Simulation summary

According to ωB97X-D3(BJ), gaseous BaBr⁺ (singlet, cation of: barium monobromide) has a Ba–Br interatomic distance of 2.684 Å.